Simulation summary

platinum palladium selenide (PtPdSe4) (P21/c, no. 14) was studied in HSE06@PBE, where its calculated minimum vertical band gap equals 1.364 eV.

A two-dimensional crystal of GeSeSnTe (Pm, no. 6) (1L nanosheet) was studied in PBE0@PBE, where its calculated minimum vertical band gap equals 1.770 eV.